Simulation summary

clean Ru(0001), band of the antisymmetric Pt-C stretch of CH3 bonded to Pt (2 modes per cell) at the reacting site after the step Pt(MeCp)Me3 → C9H15Pt* + H* (Pt(MeCp)Me3 dissociates at a C-H bond of the ring's methyl), 1.0 nm² cell | r2SCAN+rVV10 (remark: not checked against measurements; the product may have lower forms) | infrared intensity (per cell, field normal to the surface) 6.1 km/mol
clean Al(111), band of the C-C stretch of CH bonded to two C (the 2nd highest in wavenumber of 4 such; 2 modes per cell) at the reacting site after the step RuCp2 → Ru(C5H5)* + C5H5*, 1.1 nm² cell | DFT (PBEsol) (remark: not checked against measurements; the product may have lower forms) | infrared intensity (per cell, field normal to the surface) 0.1 km/mol
clean β-Si3N4(0001) surface, band of the antisymmetric N-C stretch of CH3 bonded to N (mixed with the rock of CH3 bonded to N; one mode per cell) at the reacting site after the step SiMe3(NMe2) → SiMe3* + NMe2*, 1.5 nm² cell | r2SCAN+rVV10 (remark: not checked against measurements; the product may have lower forms) | infrared intensity (per cell, field normal to the surface) 0.1 km/mol
Si(100)-(2×1), with one H on each dimer atom, band of the bend of CH bonded to two C and Hf (the 5th highest in wavenumber of 6 such; 6 modes per cell) at the reacting site after the step Si-H* + Hf(MeCp)2Me(OMe) → Si-Hf(MeCp)2(OMe)* + CH4, 1.2 nm² cell | rev-vdW-DF2 (remark: not checked against measurements; the product may have lower forms) | infrared intensity (per cell, field normal to the surface) 3.4 km/mol
(101)-oriented alpha-cristobalite SiO2 with 4.9 Q3 Si-OH surface sites per nm², band of the O-H stretch of hydrogen-bonded OH bonded to Si (one mode per cell) at the reacting site before the step O-HfCl3* + glycol → O-HfCl2(OCH2CH2OH)* + HCl (earlier: HfCl4 binds at O-H and loses Cl as HCl), 1.6 nm² cell | DFT (PBEsol) (remark: not checked against measurements; rough, from few k-points) | infrared intensity (per cell, summed over both in-plane directions) 800 km/mol
amorphous InGaZnO4 surface carrying 6.9 × 10¹⁴ OH/cm², band of the bend of OH bonded to Ga and In (the lower in wavenumber of 2 such; one mode per cell) at the reacting site after the step O-GaMe2* + H2O → O-GaMe(OH)* + CH4 (earlier: GaMe3 binds at O-H and loses Me as CH4), 1.2 nm² cell | rev-vdW-DF2 (remark: not checked against measurements; one small patch, and a learned potential made the glass; the product may have lower forms) | infrared intensity (per cell, field normal to the surface) 2.2 km/mol
amorphous HfO2 surface carrying 6.7 × 10¹⁴ OH/cm², band of the antisymmetric Hf-O stretch of OH bonded to two Hf (the lower in wavenumber of 2 such; one mode per cell) at the reacting site before the step O-HfCl3* + H2O → O-HfCl2(OH)* + HCl (earlier: HfCl4 binds at O-H and loses Cl as HCl), 1.2 nm² cell | DFT (PBEsol) (remark: not checked against measurements; one small patch, and a learned potential made the glass) | infrared intensity (per cell, field normal to the surface) 18 km/mol
clean Mo(110), band of the bend of NH bonded to C and two Mo (mixed with the bend of CH bonded to two C and Mo; the 3rd highest in wavenumber of 3 such; one mode per cell) at the reacting site after the step aniline → NHPh* + H* (aniline dissociates at a bond to H), 1.1 nm² cell | r2SCAN+rVV10 (remark: not checked against measurements; the product may have lower forms) | infrared intensity (per cell, field normal to the surface) 0.4 km/mol
hydroxylated (0001) surface of α-Al2O3 at a bridging OH coverage of 15.3 nm⁻², band of the Si-N stretch of N bonded to two C and Si (one mode per cell) at the reacting site before the step O-H* + O-SiMe2(NMe2)* → (O)2SiMe2* + HNMe2 (earlier: SiMe2(NMe2)2 binds at O-H and loses NMe2 as HNMe2), 1.4 nm² cell | DFT (PBEsol) (remark: not checked against measurements; less sure, as it couples to atoms that were held) | infrared intensity (per cell, field normal to the surface) 3.7 km/mol
(10-10) surface of AlN with one NH2 group bonded to each outermost aluminum and one hydrogen atom to each outermost nitrogen, band of the rock of NH2 bonded to Al and Hf (mixed with the antisymmetric Al-N stretch of NH bonded to three Al; one mode per cell) at the reacting site after the step N-H* + N-Hf(NH2)3* → (N)2Hf(NH2)2* + NH3 (earlier: HfCl4 binds at N-H and loses Cl as HCl, then NH3 replaces the grafted group's Cl with NH2, releasing HCl (three times)), 0.9 nm² cell | DFT (PBEsol) (remark: not checked against measurements; the product may have lower forms; rough, from few k-points) | infrared intensity (per cell, summed over both in-plane directions) 99 km/mol
clean Ir(111), band of the rock of CH3 bonded to Ir (2 modes per cell) at the reacting site before the step Me* → CH2* + H* (earlier: Me is adsorbed alone), 1.0 nm² cell | DFT (PBEsol) (remark: not checked against measurements) | infrared intensity (per cell, field normal to the surface) 0.0 km/mol
OH/H-terminated Ge(100)-(2×1) (one of each per dimer, all OH on the same side of the dimer row), band of the bend of OH bonded to Ge (4 modes per cell) at the reacting site before the step O-H* + HfCl4 → O-HfCl3* + HCl, 1.3 nm² cell | r2SCAN+rVV10 (remark: not checked against measurements) | infrared intensity (per cell, field normal to the surface) 140 km/mol
diamond(111) with each topmost C atom bonded to one H atom, band of the antisymmetric C-H stretch of CH3 bonded to N (the higher in wavenumber of 2 such; 3 modes per cell) at the reacting site after the step C-H* + Hf(NMe2)4 → C-Hf(NMe2)3* + HNMe2, 0.9 nm² cell | DFT (PBEsol) (remark: not checked against measurements; the product may have lower forms; rough, from few k-points) | infrared intensity (per cell, summed over both in-plane directions) 50 km/mol